r2SCAN+rVV10 gives a single H2O molecule on freestanding single-layer 1H-MoS2 with a one-ring pore removing three Mo and three S columns (remark: r2SCAN+rVV10 missed its lab check on the few such cases measured; the empty sheet may be in a higher spin state; the gas bonds to the opening on its way, and may stay there; the molecule can also react with the sheet; only a gas that has settled in a well meets a barrier) an energy relative to the free gas (at the transition state for passing through) of -1.73 eV.